DFT results

## ZrHfO4 [Pc, #7], (010) face, 5.0 Å thick layer
HSE06@PBE results
theoretical lowest direct bandgap: 5.415 eV

## zincblende SnGe
DFT-r2SCAN results
remark: doubtful
electronic density of states near the Fermi level (within about 0.2 eV): 0.012 states/eV per atom

## ZnCdTe2 [I-42d, #122], (110) face, 6.7 Å thick layer
DFT-PBEsol results
mean nearest-neighbor separation: 2.631 Å
slab thickness between the outermost nuclei: 5.010 Å
shortest interatomic distance d_min: 2.567 Å

## Hf2ZrS3Se3 [Cm], sheet, 2 layers
PET-OMAD-S+D3(BJ) (machine-learned potential) results
cleavage energy: 0.73 J/m2

## Sn3Si3N8 [Pm, #6], point defect Al_Si (site 2 of 3), sublattice concentration 1/6
r2SCAN+D3(BJ) results
M_tot per cell: 1 μB
maximum spin magnetic moment on a single atom: 0.136 μB

## AlGa2PAs2 [I-4m2, #119], (100) face, 7.9 Å thick layer
PET-OMAD-S (machine-learned potential) results
surface energy γ: 0.75 J/m2

## YNi2Si2 [I4/mmm], (100) surface, 3.9 Å film
DFT-PBEsol results
surface energy γ: 1.97 J/m2

## FePt [R-3m, #166], (10-10) face, 5.5 Å thick layer
MEAM (force field) results
surface energy γ: 2.52 J/m2